Within r2SCAN+rVV10, NbCsBr$_3$ (P6$_3$/mmc) is found to have a net magnetic moment μ of 0.00 μB per atom.
In$_3$Zr (I4/mmm) was studied in the RPA on formation and cohesion (on PBEsol's orbitals), where its cohesive energy in the random-phase approximation equals 3.58 eV/atom.
cobalt arsenide sulfide (Pmn2$_1$) was studied in r²SCAN, where its shear modulus of elasticity equals 110.2 GPa and its elastic modulus (E) equals 263 GPa.
Within HSE06, GeAs$_4$Te$_7$ (P$\bar{3}$m1) is found to have a computed minimum vertical gap between the valence and conduction bands of 0.50 eV.